Simulation summary

Task: estimate the r2SCAN+rVV10 result for Cu₃PS₄ (copper thiophosphate) (P6₃mc, no. 186).
Answer: density 4.29 g/cm³, energy above competing phases 17 meV/atom and cohesive energy 3.89 eV/atom

Q: What does r²SCAN give for Lu2Ru3Zn3 (R-3m)?
A: The density is 10.88 g/cm³, the energy above competing phases is 154 meV/atom, the cohesive energy is 4.20 eV/atom and the states at Fermi level is 0.42 per eV per atom.

Task: estimate the GGA-PBE result for GaRh₄Co₃ (Im3̄m, no. 229).
Answer: density 10.31 g/cm³, energy above competing phases 117 meV/atom, cohesive energy 5.12 eV/atom and states at Fermi level 1.42 per eV per atom

Task: estimate the r2SCAN+U result for CrLi₂O₃ (C2/m, no. 12).
Answer: density 3.77 g/cm³ and energy above competing phases 18 meV/atom